r2SCAN run on Y3In (Immm) finished: reflectance at 450 nm = 52 %, reflectance at 550 nm = 52 %, reflectance at 633 nm = 50 %, reflectance at 650 nm = 49 %
r2SCAN run on ZnPt2PdSc4 (No. 166) finished: reflectance at 450 nm = 24 %, reflectance at 550 nm = 34 %, reflectance at 633 nm = 51 %, reflectance at 650 nm = 54 %
r2SCAN run on Sc5Au4Sn (P4/mmm) finished: reflectance at 450 nm = 39 %, reflectance at 550 nm = 42 %, reflectance at 633 nm = 50 %, reflectance at 650 nm = 51 %
r2SCAN run on RhZrHf2 (No. 123) finished: reflectance at 450 nm = 53 %, reflectance at 550 nm = 60 %, reflectance at 633 nm = 63 %, reflectance at 650 nm = 63 %
r²SCAN+rVV10 run on SrCaNiGa (R3m) finished: reflectance at 450 nm = 50 %, reflectance at 550 nm = 60 %, reflectance at 633 nm = 62 %, reflectance at 650 nm = 62 %
r2SCAN run on BiSr2PoO6 (No. 14) finished: reflectance at 450 nm = 15 %, reflectance at 550 nm = 14 %, reflectance at 633 nm = 10 %, reflectance at 650 nm = 9 %
r2SCAN run on Pd3BiAs (Immm) finished: reflectance at 450 nm = 54 %, reflectance at 550 nm = 57 %, reflectance at 633 nm = 61 %, reflectance at 650 nm = 62 %
r2SCAN run on Zn9Ni3Zr (No. 12) finished: reflectance at 450 nm = 52 %, reflectance at 550 nm = 53 %, reflectance at 633 nm = 57 %, reflectance at 650 nm = 58 %
r2SCAN run on Ba6O3NF2 (C2/m) finished: reflectance at 450 nm = 10 %, reflectance at 550 nm = 8 %, reflectance at 633 nm = 7 %, reflectance at 650 nm = 6 %
r2SCAN run on InAuCa4 (No. 15) finished: reflectance at 450 nm = 58 %, reflectance at 550 nm = 66 %, reflectance at 633 nm = 69 %, reflectance at 650 nm = 69 %
r2SCAN run on Sn2GaAu7Sb2 (No. 139) finished: reflectance at 450 nm = 65 %, reflectance at 550 nm = 70 %, reflectance at 633 nm = 73 %, reflectance at 650 nm = 73 %
r2SCAN run on UPtSn (F-43m) finished: reflectance at 450 nm = 37 %, reflectance at 550 nm = 44 %, reflectance at 633 nm = 48 %, reflectance at 650 nm = 49 %